First-principles data

LDA gives Sc/Nb co-doped tetragonal ZrO2 (P42/nmc) with 6.25% Sc and 6.25% Nb on the cation sites (stress-free, one quasi-random Zr28Sc2Nb2O64 cell) (remark: not checked against measurements) an average high-frequency dielectric constant ε∞ of 5.65.